formula  space group  system  functional  remark  net magnetic moment [μB per atom]
Ca1 Cr1 F6  R-3m  -  mBEEF  -  0.2
FeCo3Si2  C2/m  at 5 GPa  HSE12s  -  1.2
Fe1 In1 O5 Ti1  P-1  -  r²SCAN  -  0.0
CaCo5  P6/mmm  -  r²SCAN  doubtful: the cells may be in different spin or electronic states, so their differences needn't come from the stated change  1.4
Ag3 Co3 Cu1  Cm  -  GGA-PBEsol  -  0.7
PdF2-type cobalt(II) fluoride  -  FM configuration  DFT-LDA  -  1.0
Fe1 Mn3 Si4 Y2  P-4m2  applied [001]–[110] shear of +1.5%  r²SCAN  doubtful: the run may have ended in a false, metastable or unconverged electronic or spin state  0.8
WFeCo6  P4/mmm  -  r²SCAN  not the ground state  0.6
Cr3 S8 Ta1  R-3m  120° spin structure  DFT-LDA  -  0.0
Al1 Cr1 N2 Ti4  P-6m2  -  vdW-DF-C09  -  0.3
Co4 In1 Sc5  P4/mmm  -  HSE  doubtful  0.2
CrO (chromium(II) oxide)  P-62m  -  GGA-PBEsol  not the ground state  1.1
Ag3 Co2 Ru1  P3m1  at the lattice parameters of RuNi3Co2  r²SCAN  -  0.6
Cr3 Ir1 N1  Pm-3m  -  AM05  -  0.0
Fe2Ni9As  P4/mmm  -  GGA-PBEsol  -  0.8
Co5 Ir1  P-62m  applied [1-100]–[0001] shear of +3.6%  r2SCAN-L  -  1.5
HfMoVS6  P312  -  vdW-DF-C09  -  0.0
Co2 Pt1  P-3m1  +2% equibiaxial strain in (0001)  PBEsol+SOC  -  1.2
Cu1 Mg5 Ni2 O8  P4/mmm  -  r2SCAN+rVV10  doubtful  0.2
Au6 Cd1 Mn1  C2/m  -  r²SCAN  -  0.5
TiCo2  I41/amd  -  r²SCAN  -  0.0
Co4 P1 Si3 Y2  P4mm  +2% [110] uniaxial strain, lateral dimensions fixed  GGA-PBEsol  -  0.1
Al5 Co2 Mn1  I4/mmm  -  GGA-PBEsol  -  0.2
B1 C1 Fe1 Hf1  P4/nmm  +1.5% equibiaxial strain in (001)  r²SCAN  not the ground state  0.4
Co1 Mn1 Si2 Ti1  I-4m2  -  optB86b-vdW+SOC  -  0.5
Y2Fe3RuGe4  C222  -  GGA-PBEsol  -  0.2
NbMnSe5  P21/m  -  GGA-PBEsol  not the ground state  0.5
Fe4 Ga1 N2 Zn1  P-6m2  -  r2SCAN+rVV10  -  0.9
Mn2Mo3Pt2Ni3  P4/mmm  on the lattice of Mn2Fe3Pt2Ni3  r²SCAN  doubtful  1.0
Al2 Ir2 Mn1 Ni1 Sc2  P-4m2  -  PBEsol+SOC  -  0.2
C5 Cu1 N6 O1 Os1  I4mm  -  DD-RSH-CAM  -  0.1
PdFeCl4  I-4  spins 90° spiral  WC  -  0.0